DFT results

## RaIrPtSe5O (P1)
r2SCAN results
ΔE_f: -0.70 eV atom⁻¹

## monoclinic Bi2Te2Se (P21/m)
PET-MAD-S 1.6 (machine-learned potential) results
ΔE_f: -0.26 eV atom⁻¹
experimental value: Bi2Te2Se (R-3m): formation enthalpy = -112 kJ/mol

## tetragonal Ti5CrRh4 (P4/mmm)
HSE06 results
remark: doubtful: it includes the strain energy of another functional's geometry
ΔE_f: -0.69 eV atom⁻¹

## rhombohedral Ba2SrCu3As3 (R32)
PBEsol results
ΔE_f: -0.77 eV atom⁻¹

## BaAg5Ga2 (Immm)
r2SCAN results
ΔE_f: -0.15 eV atom⁻¹

## orthorhombic LaPtSi2 (Cmcm)
r2SCAN results
ΔE_f: -1.11 eV atom⁻¹

## trigonal Pt2Ni3Sn4 (P3m1)
PET-OMat-S (machine-learned potential) results
ΔE_f: -0.36 eV atom⁻¹

## monoclinic SnPt2STe5 (Cm)
PET-MAD-S 1.6 (machine-learned potential) results
remark: doubtful: it includes the strain energy of another functional's geometry
ΔE_f: -0.32 eV atom⁻¹

## triclinic Os4Sb4Te3S (P1)
MS-PBEl results
remark: doubtful: it includes the strain energy of another functional's geometry
ΔE_f: -0.08 eV atom⁻¹

## RuFeSi (Cmcm)
TM results
remark: doubtful: it includes the strain energy of another functional's geometry
ΔE_f: -0.46 eV atom⁻¹

## MgZn3Cd2S2Se4 (Cm)
PET-OMAD-S (machine-learned potential) results
ΔE_f: -0.76 eV atom⁻¹

## monoclinic Pd2SeS3 (Pc)
rVV10 results
ΔE_f: -0.34 eV atom⁻¹